{"compound": "PbInO2Cl", "space_group": "I4mm", "method": "HSE", "computed bandgap [eV]": 1.83}
{"compound": "CsCu4As2", "space_group": "P63/mmc", "system": "(0001) surface", "method": "r²SCAN+rVV10", "surface formation energy [J m⁻²]": 0.53}
{"compound": "Li4TlSbO6", "space_group": "C2/m", "method": "HSE", "computed bandgap [eV]": 2.86}
{"compound": "Pt/Rh(111) at 250 °C and 100 Pa", "method": "Our DFT code (PBE)", "remark": "counted from water less hydrogen", "energy of adsorbed oxygen [eV]": 1.92}
{"compound": "PdGe2Te2Se2", "space_group": "R-3m", "method": "r²SCAN", "ΔE_f [eV/atom]": -0.23}
{"compound": "SrSi2O5", "space_group": "Pmn21", "method": "r²SCAN+rVV10", "ΔE_f [eV/atom]": -3.19}
{"compound": "AcIn", "space_group": "Pm-3m", "system": "spin-paired calculation", "method": "r²SCAN+rVV10", "density ρ [g/cm³]": 8.33, "crystal binding energy relative to isolated atoms [eV/atom]": 3.80, "Fermi-level density of states [per eV per atom]": 0.564}
{"compound": "NdScTe3", "space_group": "Cmcm", "method": "r²SCAN", "density ρ [g/cm³]": 6.17, "Fermi-level density of states [per eV per atom]": 0.016}
{"compound": "Cu2O doped to 10^15.1 cm⁻³ with potassium and grown at 700 °C with the anion chemical potential a fraction 0 of the way from the anion-poor to the anion-rich limit", "method": "VASP (PBEsol)", "acceptor ionisation energy [eV]": 0.145, "log10 of the compensating charge density in cm⁻³": 14.77}
{"compound": "Sc3BTe", "space_group": "Pm-3m", "method": "r²SCAN+rVV10", "atomic volume [Å^3/atom]": 19.8}
{"compound": "BaPr4Ni5", "space_group": "Cmcm", "method": "GGA-PBEsol", "remark": "4f moments left out", "magnetization M [μB/atom]": 0.00}
{"compound": "β-tungsten diphosphide", "system": "(0 2 1) facet", "method": "GGA-PBE", "surface formation energy [J m⁻²]": 1.48}
{"compound": "Si(111) terminated with 2/3 Cl and 1/3 NC", "method": "GGA-PBEsol", "remark": "counted from the hydrogen-terminated face", "surface stress change [N/m]": -0.194}
{"compound": "Cu3TaTe2Se2", "space_group": "Cmm2", "method": "HSE06+D3", "computed bandgap [eV]": 1.77}
{"compound": "Y3BiO4Br4", "space_group": "Pmm2", "method": "HSE", "computed direct band gap [eV]": 4.90}
{"compound": "YbScAu2", "space_group": "Fm-3m", "system": "(1 1 0) facet", "method": "r²SCAN+rVV10", "surface formation energy [J m⁻²]": 1.18}
{"compound": "Mg2HfNb6O11", "space_group": "P-3m1", "method": "r²SCAN", "magnetization M [μB/atom]": 0.00}
{"compound": "TiN–HfO2–SiO2 trilayer (HfO2 thickness 1.8 nm, SiO2 thickness 0.7 nm, cap-plane Ti count 1, O-plane N count 2)", "method": "PBEsol interface line-up with HSE06 oxide band edges", "WF_eff [eV]": 4.16}
{"compound": "TlPb2Cl2F5", "space_group": "R3m", "method": "r²SCAN+rVV10", "density ρ [g/cm³]": 7.41, "crystal binding energy relative to isolated atoms [eV/atom]": 3.49}
{"compound": "CsNaPd4As4", "space_group": "Pmc21", "method": "r²SCAN", "ΔE_f [eV/atom]": -0.49}
{"compound": "AgPbOBr", "space_group": "P4/nmm", "system": "(0 0 1) facet", "method": "r²SCAN+rVV10", "CBM depth below vacuum (semi-local functional) [eV]": 4.17, "semilocal ionisation potential IP = E_vac − E_V [eV]": 4.90}
{"compound": "CuSe", "space_group": "P-6m2", "method": "r²SCAN", "ΔE_f [eV/atom]": -0.18, "experimental value": "CuSe (P63/mmc): formation enthalpy = -39.5 kJ/mol (298 K)"}
{"compound": "ErRuSi", "space_group": "P4/nmm", "method": "r²SCAN", "ΔE_f [eV/atom]": -0.90}
{"compound": "YAg2", "space_group": "I4/mmm", "system": "(1 1 0) facet", "method": "RPBE", "dissociative adsorption barrier of gas-phase NH3 (RPBE) [eV]": 0.36, "RPBE activation energy for NH3* dissociation [eV]": 1.08, "transition-state energy E_TS for dissociative adsorption of NH3 with the RPBE functional [eV]": 0.36, "adsorption energy of intact NH3 (RPBE) [eV]": -0.71, "dissociative chemisorption energy of NH3 with fragments on neighbouring sites at the RPBE level [eV]": -0.45}